First-principles data

a free-standing (001) film of 2 cation layers cut from α-PbO2-type (Pbcn) TiO2, indexed on a 4.5 × 5.5 × 4.9 Å cell, bare by r²SCAN on r²SCAN+rVV10 geometries (remark: not checked against measurements; these methods wrongly put other TiO2 phases below rutile) → bulk energy of the corresponding polymorph with respect to rutile (P42/mnm) -19.5 meV per cation